β-Ga2O3 (C2/m), Li on Ga's site next to a vacancy of O, charge -2, on the O site with 3 Ga at 1.84 to 1.94 Å and the Ga site with 6 O at 1.94 to 2.07 Å, atom: Li with 5 O at 1.95 to 2.22 Å, part of the defect
functional: HSE06 ΔSCF on r2SCAN geometries
remark: such values missed their lab check, which had only other elements
Li 1s core-level binding energy shift relative to substitutional Li on the Ga site in charge state -2: 0.32 eV

a shorted capacitor of polar (Pca21) HfO2 (001) between C-ended TaC(111) electrodes, 8 cation planes thick, rock-salt TaC strained to fit the film, single domain, polarization counted from cubic fluorite
functional: r2SCAN+rVV10
remark: not checked against measurements; an electrode reconstructed; an interface reacted
out-of-plane electric field E<sub>film</sub> (negative if opposed to the polarization P): 5.0 MV/cm

reaction Ni(tmeda)Cl2(g) + 2 [Al(CH3)2Cl]2(g) → NiAl(s) + 3 Al(CH3)Cl2(g) + tmeda(g) + 5 CH3(g), tmeda: tetramethylethylenediamine
functional: ωB97M-V with measured sublimation enthalpies and rev-vdW-DF2's formation energy of the solid
remark: this method missed its lab check
298 K reaction enthalpy: 9.44 eV

F-43m AlSb containing 5.4×10²⁰ cm⁻³ of Mg_Al defects (3.12% of Al sites), periodic doping, neutral charge state, lattice vectors held at pristine r2SCAN+rVV10 values, SOC off
functional: LAK on r2SCAN geometries
remark: not checked against measurements
E<sub>VBM</sub> − E<sub>F</sub> (pristine host, rigid bands, equal hole concentration): 0.180 eV
DOS at the Fermi level in the rigid-band approximation (undoped host, same hole density): 4.5e+21 per eV per cm³